Simulation summary

Compound; Space group; System; Functional; Remark; Result
Co₇Pd₄Ni₅; Pmm2; -; BLYP; -; "mean density of states in a window of roughly ±0.4 eV centred on E_F 1.167 states/eV per atom; spin polarisation near the Fermi level -70.30 %; max. atomic spin moment m_s 1.787 μ_B"
Li₂IrI₅Br; Cm; -; rVV10; -; "mean density of states in a window of roughly ±0.4 eV centred on E_F 0.667 states/eV per atom; G_H 5.39 GPa; polycrystalline Young's modulus (Hill) 14.76 GPa; ω_max(Γ) of the simulation cell 256.3 cm-1; energy of mixing ΔE_mix (reference states: Li₂IrBr₆ and Li₂IrI₆, both in space group P3̄1m) -0.406 meV per atom; isotropic Poisson ratio (VRH) 0.369"
ordered Ge₁.₂₅Si₁.₇₅C; P1; point defect V_Ge⁰ (site 4 of 5), simulation box of 32 atoms; GGA-PBEsol; -; mean density of states in a window of roughly ±0.4 eV centred on E_F 0.177 states/eV per atom
Hf₃MoC₂Si₂; P3m1; -; r2SCAN meta-GGA; -; mean density of states in a window of roughly ±0.4 eV centred on E_F 0.286 states/eV per atom
Sc₂InAlC; P4/mmm; point defect Sn_In, 1 of 6 replaced; GGA-PBEsol; -; mean density of states in a window of roughly ±0.4 eV centred on E_F 0.324 states/eV per atom
Ir3Co11; P-6m2; -; r2SCAN meta-GGA; -; "mean density of states in a window of roughly ±0.4 eV centred on E_F 0.907 states/eV per atom; spin polarisation near the Fermi level -49.67 %; G_H 99.06 GPa; polycrystalline Young's modulus (Hill) 261.8 GPa; elastic stiffness c11 392.2 GPa; elastic stiffness c12 209.1 GPa"
Ba₂Pd₆AuB; R3̄m; point defect Pt_Pd, 1 of 24 replaced; r2SCAN+rVV10; -; mean density of states in a window of roughly ±0.4 eV centred on E_F 0.246 states/eV per atom
V₄C₂PS; P6̄m2; point defect N_C, 1 of 8 replaced; GGA-PBEsol; -; mean density of states in a window of roughly ±0.4 eV centred on E_F 0.623 states/eV per atom
Pt₂PdSi₄; R3̄m; -; r2SCAN meta-GGA; -; mean density of states in a window of roughly ±0.4 eV centred on E_F 0.293 states/eV per atom
La₂MnRh₄Ge₃; P4̄m2; point defect Cᵢ⁰, simulation box of 30 atoms; r2SCAN meta-GGA; not the ground state; "mean density of states in a window of roughly ±0.4 eV centred on E_F 0.554 states/eV per atom; spin polarisation near the Fermi level 0.30 %; total magnetization of the cell 10.23 μ_B; max. atomic spin moment m_s 3.929 μ_B"
Zr₃Co₂Zn; P4/mmm; point defect V_Zn⁰, simulation box of 24 atoms; GGA-PBEsol; -; "mean density of states in a window of roughly ±0.4 eV centred on E_F 0.991 states/eV per atom; spin polarisation near the Fermi level 0.25 %; total magnetization of the cell 2.894 μ_B; max. atomic spin moment m_s 0.671 μ_B"
Nb₁₀Si₇; P3̄1m; point defect Ga_Si (6-fold site), 1 of 14 replaced; r2SCAN meta-GGA; -; mean density of states in a window of roughly ±0.4 eV centred on E_F 0.470 states/eV per atom
TaPd₆Cu₅; Cmmm; -; vdW-DF3-opt1; -; mean density of states in a window of roughly ±0.4 eV centred on E_F 0.358 states/eV per atom
LuFe₄B; P6/mmm; -; GGA-PBEsol; -; "mean density of states in a window of roughly ±0.4 eV centred on E_F 0.866 states/eV per atom; spin polarisation near the Fermi level -18.04 %; max. atomic spin moment m_s 2.261 μ_B"
W₃GeSi₅; Fmm2; -; GGA-PBEsol; -; mean density of states in a window of roughly ±0.4 eV centred on E_F 0.150 states/eV per atom
W₆PtNi; P4/mmm; point defect Li_Ni, 1 of 4 replaced; GGA-PBEsol; -; mean density of states in a window of roughly ±0.4 eV centred on E_F 0.749 states/eV per atom
Ta₂MoAlN₂; P4/nmm; point defect Cᵢ⁰, simulation box of 48 atoms; HSE06 hybrid DFT; -; mean density of states in a window of roughly ±0.4 eV centred on E_F 0.265 states/eV per atom
Sc5AsSe4; Immm; neutral As-on-Se antisite (site 1 of 2), 30-atom cell; GGA-PBEsol; -; mean density of states in a window of roughly ±0.4 eV centred on E_F 0.509 states/eV per atom
CrRu₅; P1; -; r2SCAN meta-GGA; -; mean density of states in a window of roughly ±0.4 eV centred on E_F 0.894 states/eV per atom
Au₆In₂Sn; C2/m; point defect V_In⁰, simulation box of 27 atoms; BEEF-vdW; -; mean density of states in a window of roughly ±0.4 eV centred on E_F 0.316 states/eV per atom
Ag₃Cu₄; I4mm; point defect Zn_Cu (site 2 of 4), with 5% zinc; DFT-LDA; -; mean density of states in a window of roughly ±0.4 eV centred on E_F 0.278 states/eV per atom
MoB; C2/c; -; LDA (VWN); -; mean density of states in a window of roughly ±0.4 eV centred on E_F 0.441 states/eV per atom
LaZn₂Al₂; I4/mmm; point defect Ga_Al, 1 of 10 replaced; GGA-PBEsol; -; mean density of states in a window of roughly ±0.4 eV centred on E_F 0.321 states/eV per atom
PdW₃₁; Fm3̄m; -; GGA-PBEsol; -; mean density of states in a window of roughly ±0.4 eV centred on E_F 0.531 states/eV per atom